Computed values

ZnBeSe2 (Pmn21, #31) by r²SCAN → formation energy from the elements -0.86 eV per atom
(0001) pentatitanium trisilicide surface (P63/mcm, #193) by r²SCAN (remark: on the Ti side of (0001), next to Ti) → r2SCAN H2O* dissociation barrier 0.22 eV, H2O dissociated-state energy with the fragments next to each other (r2SCAN meta-GGA) -2.67 eV, H2O dissociation TS energy (r2SCAN) -0.77 eV